Relaxed structures from a DFT study of B on Ga's site at the threading edge (a-type) dislocation in GaN (P63mc)

They can include metastable forms and reference structures, such as a clean host or a free molecule. Learned potentials proposed many of the starting structures, and made any amorphous part.

The defect in the dipole's cell (BGa339N340), relaxed in r2SCAN:
680
Lattice="27.1075 0 -0.0001 1.6682 27.6389 -0.0003 0 0 10.3674" pbc="T T T"
Ga 19.482 0.189 0.001
Ga 22.838 0.228 0.001
Ga 16.124 0.278 0.001
Ga 26.238 0.379 0
Ga 12.72 0.478 0.001
Ga 2.54 0.552 0
Ga 5.943 0.691 0
Ga 9.316 0.664 0
Ga 7.635 3.456 -0.001
Ga 1.447 17.232 -0.001
Ga 13.764 17.238 0
Ga 10.71 17.379 0
Ga 23.701 19.745 0.01
Ga 18.604 19.759 0.011
Ga 12.368 20.099 0
Ga 9.202 20.172 -0.001
Ga 21.141 22.253 0.033
Ga 14.203 22.756 -0.001
Ga 10.898 22.874 -0.001
Ga 19.447 25.118 0.006
Ga 22.839 25.096 0.006
Ga 16.016 25.34 0.002
Ga 26.276 25.281 0.002
Ga 2.573 25.455 0
Ga 12.627 25.527 0
Ga 5.945 25.585 -0.001
Ga 9.283 25.614 0
B 21.154 18.788 0.05
N 21.156 19.134 1.421
N 18.024 8.424 1.945
N 21.158 8.378 1.945
N 24.297 8.429 1.944
N 14.929 8.562 1.945
N 27.403 8.575 1.943
N 3.316 8.802 1.934
N 11.912 8.778 1.938
N 6.133 9.199 1.886
N 9.094 9.176 1.889
N 19.624 11.169 1.935
N 22.693 11.169 1.935
N 16.584 11.303 1.938
N 25.739 11.305 1.936
N 1.623 11.541 1.936
N 13.597 11.532 1.938
N 4.559 11.834 1.921
N 10.666 11.819 1.923
N 7.617 11.945 1.917
N 21.157 13.905 1.92
N 18.138 14.022 1.926
N 24.179 14.016 1.925
N 15.177 14.291 1.939
N 27.144 14.289 1.937
N 3.017 14.529 1.933
N 12.201 14.525 1.935
N 6.069 14.663 1.931
N 9.157 14.662 1.932
N 19.66 16.671 1.906
N 22.653 16.661 1.904
N 16.76 17.045 1.939
N 25.555 17.031 1.937
N 1.448 17.249 1.939
N 13.764 17.257 1.941
N 4.509 17.387 1.939
N 7.612 17.435 1.94
N 10.712 17.391 1.941
N 18.459 19.796 1.938
N 23.85 19.78 1.937
N 26.86 19.947 1.938
N 15.45 19.971 1.94
N 2.865 20.085 1.944
N 12.348 20.104 1.946
N 6.026 20.164 1.946
N 9.197 20.172 1.947
N 16.129 0.249 1.969
N 19.483 0.165 1.968
N 22.834 0.198 1.967
N 26.236 0.345 1.964
N 12.724 0.447 1.968
N 2.538 0.518 1.965
N 9.318 0.642 1.971
N 5.943 0.669 1.97
N 17.841 2.914 1.962
N 21.153 2.887 1.961
N 24.483 2.945 1.961
N 14.501 3.03 1.964
N 0.751 3.085 1.962
N 11.098 3.233 1.969
N 4.17 3.273 1.967
N 7.636 3.445 1.982
N 19.528 5.623 1.955
N 22.787 5.63 1.955
N 16.265 5.695 1.958
N 26.068 5.716 1.956
N 12.963 5.847 1.963
N 2.287 5.879 1.96
N 9.561 6.121 1.974
N 5.703 6.153 1.972
N 21.141 22.241 2.011
N 17.562 22.543 1.967
N 24.731 22.513 1.964
N 14.193 22.743 1.96
N 28.115 22.696 1.958
N 4.326 22.83 1.956
N 7.614 22.889 1.956
N 10.893 22.86 1.958
N 19.449 25.091 1.979
N 22.84 25.069 1.978
N 26.279 25.25 1.966
N 16.016 25.312 1.968
N 2.573 25.424 1.962
N 12.628 25.504 1.965
N 5.943 25.561 1.963
N 9.283 25.593 1.964
Ga 19.74 18.504 2.467
Ga 22.569 18.491 2.466
Ga 19.491 2.017 2.592
Ga 22.826 2.047 2.591
Ga 16.151 2.102 2.592
Ga 26.199 2.182 2.592
Ga 12.762 2.294 2.594
Ga 2.496 2.358 2.594
Ga 5.928 2.53 2.597
Ga 9.336 2.504 2.598
Ga 21.158 4.729 2.59
Ga 17.879 4.758 2.59
Ga 24.446 4.786 2.589
Ga 0.662 4.919 2.59
Ga 14.579 4.872 2.591
Ga 4.057 5.111 2.594
Ga 11.205 5.074 2.596
Ga 7.646 5.312 2.634
Ga 16.429 7.534 2.592
Ga 19.577 7.462 2.59
Ga 22.743 7.469 2.59
Ga 25.899 7.552 2.59
Ga 1.9 7.701 2.591
Ga 13.33 7.675 2.593
Ga 4.91 7.914 2.591
Ga 10.318 7.89 2.593
Ga 21.159 10.21 2.588
Ga 18.066 10.258 2.59
Ga 24.254 10.263 2.589
Ga 15.019 10.402 2.59
Ga 27.309 10.413 2.589
Ga 3.194 10.643 2.585
Ga 12.03 10.623 2.587
Ga 6.112 10.988 2.585
Ga 9.113 10.972 2.586
Ga 19.619 12.989 2.583
Ga 22.696 12.989 2.583
Ga 16.585 13.135 2.587
Ga 25.735 13.135 2.586
Ga 1.603 13.386 2.585
Ga 13.614 13.379 2.586
Ga 4.577 13.646 2.587
Ga 10.645 13.634 2.588
Ga 7.613 13.745 2.587
Ga 21.154 15.706 2.576
Ga 18.117 15.837 2.587
Ga 24.196 15.828 2.586
Ga 15.191 16.138 2.587
Ga 27.127 16.133 2.585
Ga 3.016 16.357 2.589
Ga 12.201 16.355 2.59
Ga 6.071 16.483 2.589
Ga 9.152 16.481 2.589
Ga 16.885 18.891 2.591
Ga 25.424 18.873 2.589
Ga 1.35 19.082 2.586
Ga 13.858 19.093 2.588
Ga 4.466 19.216 2.587
Ga 10.754 19.221 2.588
Ga 7.613 19.263 2.588
Ga 19.185 21.519 2.595
Ga 23.109 21.498 2.597
Ga 15.805 21.78 2.582
Ga 26.494 21.752 2.581
Ga 2.705 21.91 2.585
Ga 12.507 21.932 2.586
Ga 5.984 21.995 2.587
Ga 9.244 22.003 2.588
Ga 21.141 24.145 2.587
Ga 24.609 24.34 2.59
Ga 17.677 24.376 2.59
Ga 28.023 24.524 2.589
Ga 14.277 24.578 2.59
Ga 4.287 24.664 2.589
Ga 7.618 24.727 2.59
Ga 10.934 24.698 2.59
Ga 22.827 26.935 2.592
Ga 19.464 26.96 2.592
Ga 26.235 27.088 2.592
Ga 16.055 27.157 2.593
Ga 2.536 27.259 2.592
Ga 5.934 27.405 2.592
Ga 9.292 27.442 2.592
Ga 12.654 27.352 2.593
Ga 7.607 8.46 2.716
N 19.699 18.481 4.398
N 22.612 18.465 4.396
N 21.159 4.745 4.548
N 17.882 4.773 4.549
N 24.444 4.806 4.547
N 0.656 4.942 4.549
N 16.437 7.531 4.537
N 19.579 7.464 4.538
N 22.741 7.472 4.537
N 25.891 7.552 4.535
N 1.88 7.691 4.53
N 13.349 7.663 4.533
N 4.873 7.888 4.52
N 10.352 7.862 4.523
N 7.604 8.162 4.509
N 18.062 10.248 4.531
N 21.159 10.205 4.53
N 24.258 10.255 4.53
N 15.012 10.385 4.532
N 27.314 10.398 4.53
N 3.202 10.623 4.526
N 12.02 10.601 4.528
N 6.126 10.945 4.503
N 9.097 10.926 4.505
N 19.614 12.98 4.52
N 22.7 12.98 4.52
N 16.573 13.118 4.526
N 25.747 13.119 4.525
N 1.619 13.362 4.528
N 13.598 13.354 4.53
N 4.591 13.622 4.521
N 10.629 13.609 4.522
N 7.613 13.724 4.517
N 21.154 15.7 4.504
N 18.108 15.826 4.518
N 24.205 15.817 4.517
N 15.179 16.112 4.53
N 27.139 16.108 4.528
N 3.027 16.338 4.53
N 12.19 16.335 4.532
N 6.076 16.469 4.529
N 9.147 16.467 4.529
N 25.434 18.847 4.53
N 16.876 18.864 4.533
N 1.354 19.07 4.536
N 13.855 19.078 4.538
N 4.468 19.211 4.537
N 10.753 19.214 4.538
N 7.613 19.26 4.538
N 2.702 21.922 4.549
N 5.984 22.007 4.547
N 9.246 22.013 4.548
N 19.491 2.04 4.556
N 16.148 2.128 4.557
N 22.829 2.074 4.554
N 26.2 2.215 4.553
N 12.759 2.324 4.56
N 2.497 2.392 4.558
N 9.333 2.527 4.569
N 5.929 2.554 4.568
N 14.584 4.891 4.551
N 4.051 5.137 4.558
N 11.208 5.099 4.56
N 7.641 5.324 4.593
N 19.211 21.525 4.576
N 23.077 21.502 4.576
N 15.813 21.789 4.556
N 26.485 21.763 4.554
N 12.511 21.941 4.55
N 21.139 24.186 4.569
N 17.676 24.404 4.562
N 24.606 24.37 4.56
N 14.275 24.603 4.557
N 28.022 24.555 4.554
N 4.289 24.69 4.553
N 7.619 24.748 4.553
N 10.934 24.719 4.554
N 19.458 26.99 4.563
N 22.831 26.965 4.562
N 26.237 27.122 4.557
N 16.051 27.188 4.56
N 2.539 27.294 4.556
N 5.937 27.434 4.558
N 12.649 27.38 4.56
N 9.291 27.467 4.559
Ga 19.482 0.192 5.185
Ga 22.839 0.23 5.184
Ga 16.122 0.281 5.185
Ga 26.238 0.38 5.184
Ga 12.72 0.479 5.185
Ga 2.54 0.553 5.184
Ga 5.943 0.692 5.184
Ga 9.316 0.665 5.184
Ga 17.841 2.936 5.182
Ga 21.155 2.908 5.182
Ga 24.485 2.972 5.181
Ga 0.751 3.116 5.181
Ga 14.499 3.056 5.181
Ga 4.17 3.307 5.18
Ga 11.096 3.264 5.181
Ga 7.635 3.456 5.183
Ga 19.53 5.633 5.179
Ga 22.787 5.642 5.178
Ga 16.269 5.704 5.178
Ga 26.064 5.729 5.176
Ga 2.28 5.891 5.171
Ga 12.97 5.857 5.173
Ga 9.558 6.144 5.17
Ga 5.705 6.182 5.169
Ga 18.026 8.418 5.18
Ga 21.158 8.376 5.18
Ga 24.296 8.425 5.179
Ga 14.933 8.547 5.181
Ga 27.398 8.563 5.18
Ga 3.307 8.78 5.178
Ga 11.92 8.755 5.18
Ga 6.162 9.143 5.157
Ga 9.061 9.118 5.159
Ga 19.621 11.161 5.179
Ga 22.696 11.161 5.179
Ga 16.575 11.288 5.181
Ga 25.747 11.291 5.179
Ga 1.633 11.519 5.177
Ga 13.586 11.507 5.178
Ga 4.578 11.806 5.173
Ga 10.645 11.79 5.175
Ga 7.616 11.92 5.172
Ga 21.157 13.9 5.174
Ga 18.13 14.009 5.18
Ga 24.187 14.004 5.179
Ga 15.16 14.266 5.178
Ga 27.161 14.265 5.177
Ga 3.034 14.507 5.179
Ga 12.184 14.502 5.18
Ga 6.076 14.648 5.178
Ga 9.15 14.645 5.179
Ga 19.662 16.692 5.154
Ga 22.651 16.682 5.154
Ga 16.744 17.02 5.181
Ga 25.571 17.007 5.18
Ga 1.456 17.231 5.182
Ga 13.755 17.237 5.184
Ga 4.514 17.377 5.182
Ga 7.612 17.427 5.182
Ga 10.706 17.379 5.183
Ga 18.475 19.744 5.177
Ga 23.835 19.726 5.176
Ga 26.856 19.94 5.188
Ga 15.454 19.961 5.19
Ga 2.864 20.085 5.183
Ga 12.35 20.101 5.185
Ga 6.026 20.167 5.182
Ga 9.198 20.173 5.183
Ga 21.131 22.331 5.236
Ga 24.723 22.535 5.195
Ga 17.566 22.566 5.195
Ga 28.11 22.72 5.183
Ga 4.325 22.85 5.182
Ga 14.196 22.762 5.184
Ga 7.615 22.905 5.182
Ga 10.895 22.876 5.183
Ga 19.44 25.129 5.191
Ga 22.845 25.106 5.191
Ga 16.012 25.343 5.187
Ga 26.279 25.283 5.187
Ga 2.575 25.457 5.184
Ga 12.625 25.529 5.184
Ga 5.945 25.586 5.183
Ga 9.283 25.615 5.184
Ga 21.16 19.18 5.28
N 26.235 0.345 7.148
N 2.538 0.518 7.149
N 17.841 2.916 7.146
N 21.154 2.888 7.145
N 24.484 2.947 7.145
N 14.5 3.032 7.148
N 0.751 3.085 7.145
N 19.528 5.624 7.139
N 22.787 5.631 7.138
N 16.265 5.696 7.141
N 26.068 5.717 7.14
N 12.963 5.848 7.146
N 2.287 5.879 7.144
N 18.025 8.426 7.129
N 21.158 8.381 7.128
N 24.296 8.432 7.128
N 14.93 8.564 7.129
N 27.402 8.577 7.127
N 3.316 8.802 7.118
N 11.913 8.778 7.122
N 6.133 9.199 7.069
N 9.094 9.176 7.073
N 19.625 11.175 7.119
N 22.692 11.175 7.118
N 16.586 11.309 7.122
N 25.736 11.31 7.121
N 1.623 11.541 7.12
N 13.597 11.532 7.122
N 4.559 11.834 7.105
N 10.666 11.819 7.107
N 7.617 11.945 7.101
N 21.157 13.921 7.102
N 18.146 14.037 7.113
N 24.172 14.03 7.111
N 15.177 14.291 7.122
N 27.144 14.288 7.12
N 3.017 14.529 7.117
N 12.202 14.525 7.119
N 6.069 14.663 7.115
N 9.158 14.661 7.116
N 19.677 16.737 7.084
N 22.637 16.725 7.083
N 16.754 17.043 7.121
N 25.562 17.029 7.119
N 1.448 17.248 7.123
N 13.764 17.256 7.125
N 4.509 17.387 7.123
N 7.612 17.435 7.124
N 10.712 17.391 7.125
N 21.161 19.499 7.056
N 23.868 19.748 7.117
N 18.444 19.767 7.118
N 26.87 19.948 7.129
N 15.441 19.972 7.132
N 2.869 20.085 7.129
N 12.345 20.104 7.131
N 6.027 20.164 7.131
N 9.196 20.172 7.131
N 14.194 22.743 7.144
N 28.113 22.696 7.142
N 4.326 22.83 7.14
N 7.614 22.889 7.14
N 10.893 22.861 7.142
N 2.573 25.424 7.146
N 12.628 25.505 7.149
N 5.943 25.561 7.146
N 9.283 25.594 7.148
N 19.482 0.169 7.152
N 22.836 0.202 7.151
N 16.126 0.254 7.153
N 12.724 0.447 7.152
N 9.318 0.642 7.155
N 5.942 0.669 7.154
N 11.098 3.233 7.153
N 4.17 3.273 7.151
N 7.636 3.445 7.166
N 9.561 6.121 7.157
N 5.703 6.153 7.156
N 21.136 22.318 7.187
N 17.569 22.537 7.155
N 24.722 22.505 7.153
N 19.444 25.106 7.162
N 22.843 25.082 7.162
N 26.277 25.248 7.15
N 16.017 25.311 7.152
Ga 21.154 15.726 7.746
Ga 19.491 2.019 7.776
Ga 22.828 2.05 7.775
Ga 16.15 2.105 7.776
Ga 26.199 2.182 7.776
Ga 12.762 2.294 7.778
Ga 2.496 2.358 7.778
Ga 5.927 2.53 7.781
Ga 9.336 2.504 7.782
Ga 21.158 4.731 7.774
Ga 17.879 4.759 7.774
Ga 24.446 4.787 7.773
Ga 0.662 4.92 7.774
Ga 14.579 4.874 7.774
Ga 4.057 5.112 7.778
Ga 11.205 5.075 7.779
Ga 7.645 5.312 7.818
Ga 16.43 7.536 7.775
Ga 19.577 7.464 7.774
Ga 22.743 7.471 7.774
Ga 25.898 7.554 7.774
Ga 1.9 7.702 7.775
Ga 13.331 7.676 7.776
Ga 4.91 7.914 7.774
Ga 10.318 7.89 7.777
Ga 21.159 10.213 7.772
Ga 18.068 10.261 7.773
Ga 24.253 10.266 7.772
Ga 15.021 10.405 7.774
Ga 27.307 10.416 7.773
Ga 3.194 10.643 7.769
Ga 12.03 10.624 7.771
Ga 6.112 10.988 7.768
Ga 9.113 10.972 7.77
Ga 19.623 12.996 7.768
Ga 22.692 12.996 7.767
Ga 16.591 13.143 7.77
Ga 25.73 13.142 7.769
Ga 1.602 13.385 7.769
Ga 13.615 13.378 7.77
Ga 4.576 13.645 7.771
Ga 10.645 13.634 7.772
Ga 7.613 13.745 7.771
Ga 24.181 15.849 7.753
Ga 18.134 15.859 7.754
Ga 15.192 16.136 7.772
Ga 27.127 16.131 7.771
Ga 3.016 16.356 7.772
Ga 12.201 16.354 7.773
Ga 6.072 16.482 7.773
Ga 9.152 16.481 7.773
Ga 19.748 18.535 7.778
Ga 22.564 18.519 7.776
Ga 16.878 18.886 7.78
Ga 25.432 18.868 7.779
Ga 1.355 19.081 7.775
Ga 13.854 19.092 7.777
Ga 4.467 19.215 7.773
Ga 10.753 19.221 7.774
Ga 7.613 19.263 7.773
Ga 19.225 21.497 7.761
Ga 23.061 21.471 7.759
Ga 15.81 21.78 7.768
Ga 26.488 21.751 7.767
Ga 2.704 21.91 7.769
Ga 12.508 21.932 7.771
Ga 5.984 21.995 7.771
Ga 9.244 22.003 7.772
Ga 21.14 24.179 7.791
Ga 24.604 24.335 7.776
Ga 17.681 24.373 7.776
Ga 28.022 24.523 7.774
Ga 14.277 24.578 7.775
Ga 4.287 24.664 7.773
Ga 7.618 24.727 7.774
Ga 10.934 24.698 7.774
Ga 22.83 26.943 7.778
Ga 19.46 26.968 7.778
Ga 26.234 27.087 7.776
Ga 16.056 27.156 7.777
Ga 2.536 27.259 7.776
Ga 5.934 27.405 7.776
Ga 9.292 27.443 7.776
Ga 12.654 27.352 7.777
Ga 7.607 8.46 7.9
N 19.491 2.039 9.74
N 16.148 2.127 9.741
N 22.829 2.073 9.739
N 26.2 2.214 9.737
N 12.759 2.323 9.744
N 2.497 2.391 9.742
N 21.159 4.745 9.732
N 17.882 4.773 9.733
N 24.444 4.805 9.731
N 0.656 4.942 9.732
N 14.584 4.891 9.735
N 4.051 5.137 9.742
N 11.208 5.099 9.744
N 16.437 7.53 9.721
N 19.579 7.464 9.721
N 22.741 7.472 9.721
N 25.891 7.552 9.719
N 1.88 7.692 9.714
N 13.35 7.663 9.717
N 4.872 7.888 9.704
N 10.352 7.863 9.707
N 7.604 8.163 9.693
N 18.061 10.247 9.714
N 21.159 10.204 9.714
N 24.259 10.254 9.713
N 15.013 10.386 9.715
N 27.314 10.399 9.713
N 3.201 10.624 9.71
N 12.021 10.603 9.712
N 6.125 10.946 9.687
N 9.097 10.927 9.689
N 19.612 12.976 9.704
N 22.702 12.976 9.703
N 16.574 13.121 9.709
N 25.745 13.123 9.707
N 1.616 13.365 9.712
N 13.601 13.356 9.714
N 4.59 13.623 9.704
N 10.63 13.61 9.706
N 7.612 13.725 9.701
N 21.153 15.68 9.675
N 18.119 15.833 9.687
N 24.192 15.826 9.686
N 15.192 16.118 9.716
N 27.125 16.115 9.715
N 3.02 16.341 9.714
N 12.196 16.337 9.716
N 6.074 16.47 9.713
N 9.149 16.468 9.713
N 19.885 18.49 9.715
N 22.42 18.479 9.713
N 16.966 18.87 9.724
N 25.34 18.855 9.723
N 1.323 19.07 9.724
N 13.886 19.078 9.726
N 4.458 19.211 9.723
N 10.763 19.214 9.724
N 7.613 19.26 9.723
N 19.226 21.537 9.744
N 23.061 21.519 9.741
N 15.822 21.788 9.739
N 26.476 21.763 9.737
N 2.697 21.921 9.733
N 12.515 21.939 9.734
N 5.983 22.006 9.731
N 9.247 22.012 9.732
N 17.679 24.403 9.746
N 24.605 24.37 9.744
N 14.278 24.6 9.741
N 28.02 24.552 9.738
N 4.288 24.688 9.737
N 7.619 24.747 9.737
N 10.935 24.717 9.738
N 19.459 26.986 9.749
N 22.83 26.962 9.748
N 26.237 27.121 9.74
N 16.051 27.187 9.744
N 2.538 27.293 9.74
N 5.936 27.433 9.742
N 12.65 27.378 9.744
N 9.292 27.466 9.743
N 9.333 2.527 9.752
N 5.929 2.553 9.752
N 7.641 5.324 9.777
N 21.14 24.168 9.773
Ga 6.162 9.143 10.341
Ga 9.061 9.118 10.343
Ga 17.841 2.935 10.366
Ga 21.155 2.907 10.365
Ga 24.485 2.971 10.364
Ga 0.751 3.115 10.364
Ga 14.499 3.056 10.365
Ga 4.17 3.307 10.364
Ga 11.096 3.264 10.365
Ga 19.53 5.632 10.363
Ga 22.787 5.641 10.362
Ga 16.269 5.704 10.361
Ga 26.065 5.728 10.36
Ga 2.28 5.891 10.355
Ga 12.97 5.857 10.357
Ga 9.558 6.144 10.354
Ga 5.705 6.182 10.352
Ga 18.025 8.417 10.364
Ga 21.158 8.375 10.363
Ga 24.297 8.425 10.363
Ga 14.933 8.548 10.365
Ga 27.398 8.563 10.363
Ga 3.307 8.781 10.361
Ga 11.92 8.755 10.364
Ga 19.62 11.157 10.363
Ga 22.698 11.158 10.363
Ga 16.576 11.289 10.363
Ga 25.746 11.293 10.362
Ga 1.632 11.521 10.361
Ga 13.587 11.509 10.362
Ga 4.577 11.807 10.357
Ga 10.646 11.79 10.358
Ga 7.616 11.921 10.356
Ga 21.157 13.888 10.357
Ga 18.131 14.012 10.36
Ga 24.185 14.007 10.359
Ga 15.163 14.269 10.362
Ga 27.157 14.269 10.361
Ga 3.032 14.509 10.363
Ga 12.186 14.503 10.364
Ga 6.075 14.648 10.362
Ga 9.15 14.646 10.363
Ga 22.639 16.65 10.36
Ga 19.673 16.657 10.362
Ga 16.763 17.027 10.364
Ga 25.55 17.016 10.363
Ga 4.51 17.377 10.366
Ga 7.612 17.427 10.366
Ga 26.802 19.932 10.364
Ga 15.507 19.953 10.366
Ga 2.845 20.083 10.366
Ga 6.022 20.166 10.366
Ga 24.709 22.527 10.361
Ga 17.582 22.557 10.363
Ga 28.103 22.715 10.365
Ga 4.322 22.847 10.365
Ga 7.615 22.904 10.366
